Computed values

With PBE, we obtain for the Fe-Ga-Al compound Fe2GaAl (P4/mmm, no. 123) a formation energy of -0.19 eV per atom.
With optB88-vdW, we obtain for Mo2Se7TeW2 (Pm, no. 6) a formation energy of -0.53 eV per atom.
Calculations on INSb4 (P3m1, no. 156) with SevenNet-0 (machine-learned potential) (remark: doubtful: it includes the strain energy of another functional's geometry) yield a formation energy of 0.29 eV per atom.
With LDA, we obtain for MoSe2Te6W3 (Pm, no. 6) (remark: doubtful: it includes the strain energy of another functional's geometry) a formation energy of -0.19 eV per atom.